formula; symmetry; functional; remark; total magnetic moment per atom [Bohr magnetons per atom]
RaNi2F6; P-31m; r2SCAN+U; the magnetic order is undecided; 0.0
RbLiO; Pnma; DFT (r2SCAN); -; 0.0